TbS2 in P21/c was studied in r2SCAN meta-GGA (remark: 4f levels left out), where its linear pressure coefficient of E_g equals -52.9 meV/GPa, its calculated dE_g/d ln V equals 4.58 eV, its calculated hydrostatic deformation potential of the lowest direct gap (dE/d ln V) equals 3.62 eV and its bulk modulus equals 86.5 GPa.

Within HSE06 hybrid DFT, PaOI in C2/m is found to have a calculated energy gap of 0.7 eV.